1. Co3Mn (No. 225): DFT (PBEsol) phonon contribution to the resistivity at room temperature along the best-conducting axis 10.37 μΩ-cm, average phonon-limited current spin polarization 85 %, magnitude of the mean spin polarization P of the phonon-limited conductivity 85 %, highest spin polarisation of the phonon-limited conductivity along any direction 85 %